Calculated properties

Crystal, Space group, Method, Result
TlIn2AlF6, "I4/mmm, No. 139", DFT (r2SCAN), mass per unit volume 5.46 g/cm³; E_hull (compound itself excluded from the hull) 124 meV atom⁻¹; E_coh 4.16 eV per atom
WMnFe, "Imma, No. 74", DFT (r2SCAN), mass per unit volume 12.75 g/cm³; E_hull (compound itself excluded from the hull) 142 meV atom⁻¹; E_coh 5.15 eV per atom; DOS at the Fermi level 0.87 per eV per atom
Rb5Co2F12, "P-1, No. 2", r²SCAN+U, volume per atom 18 A^3/atom
Gd2Y3P4, C2/m, DFT (r2SCAN), magnetization M 0.0 μ_B/atom
NbReO4Cl4, Amm2, r²SCAN+rVV10, "calculated monolayer E_g,dir − E_g 0.04 eV; IP of the freestanding monolayer 8.41 eV; vacuum potential step across an isolated monolayer 0.00 eV; calculated band gap shift of the free-standing single layer relative to the bulk 0.18 eV; net magnetic moment per unit area of a freestanding monolayer 0 μB per nm²"
thorium selenite, "Pnnm, No. 58", DFT (r2SCAN), magnetization M 0.0 μ_B/atom
EuGaAlS4, "Ama2, No. 40", DFT (r2SCAN), mass per unit volume 3.86 g/cm³; E_hull (compound itself excluded from the hull) 2 meV atom⁻¹; E_coh 4.41 eV per atom
Sc4Ru7Si6, "Im-3m, No. 229", DFT (r2SCAN), volume per atom 15 A^3/atom
GdMgAu, "P-62m, No. 189", r²SCAN+rVV10, ΔH_f -0.7 eV per atom
BaNiN, "Cmcm, No. 63", DFT (r2SCAN), ΔH_f -0.6 eV per atom
Ca2IrH5, "P4/nmm, No. 129", DFT (PBE), volume per atom 12 A^3/atom
SrMgSi, Pnma, LAK, mass per unit volume 3.06 g/cm³
PbMn4O5, R-3m, r²SCAN+U, volume per atom 12 A^3/atom
Ti2NbN2, Immm, DFT (r2SCAN), magnetization M 0.0 μ_B/atom
CuNiF7, P-1, DFT (PBE), magnetization M 0.0 μ_B/atom
Hf3ZrOs5Sn, "R-3m, No. 166", DFT (r2SCAN), magnetization M 0.0 μ_B/atom